First-principles data

Compound, Symmetry, System, Theory, Remark, Highest Γ-point phonon frequency [cm^-1]
K2CuIrH6, P-3m1, +1% biaxial strain in the (0001) plane, MACE-MPA-0+D3(BJ) (machine-learned potential), without LO-TO splitting, 1896
RbFeO6Cl, P312, -, hybrid DFT (HSE06), without LO-TO splitting, 849
Rh1 Sb1 Se1, P2_13, -, DFT-PBEsol, without LO-TO splitting, 246
Hf1 Ni4 Si4 Ta1, Cmmm, P = 20 GPa, PET-OMAD-S (machine-learned potential), without LO-TO splitting, 627
Al3 Ru2, I4/mmm, -, MACE-MPA-0 (machine-learned potential), without LO-TO splitting, 361
Cu2 Mo1 Ni1, P4/mmm, at the lattice parameters of MoRu2Ni, DFT (r2SCAN), without LO-TO splitting, 234
zinc tin antimonide, R3m, -, PET-MAD-S 1.6 (machine-learned potential), without LO-TO splitting, 205
Al4 Ir1 Ni2 Rh1, Pmm2, -, MACE-MPA-0 (machine-learned potential), without LO-TO splitting, 343
KGaGe, P63/mmc, -, DFT (r2SCAN), without LO-TO splitting, 276
Cs2 F5 Zn1, P4/mmm, (001) in-plane biaxial strain of -1%, DFT-PBEsol, without LO-TO splitting, 460
CuGaI4, I-4, at 1 GPa, hybrid DFT (HSE06), without LO-TO splitting, 220
BaSrScNbO6, Cm, +0.5% biaxial strain in the (001) plane, DFT (r2SCAN), without LO-TO splitting, 804
Cd3 Pd2, P-3m1, -, MACE-MPA-0 (machine-learned potential), without LO-TO splitting, 157
Hg2 Mg1 Te6 Zn3, P3m1, -, DFT (r2SCAN), without LO-TO splitting, 275
Al2 S1 Se3 Tl2, P3m1, (0001) in-plane biaxial strain of -3%, DFT (r2SCAN), without LO-TO splitting, 416
dehydroxylated pyrophyllite (Al2Si4O11), P-1, +0.75% uniaxial strain along [010], SevenNet-l3i5+D3(BJ) (machine-learned potential), without LO-TO splitting, 1100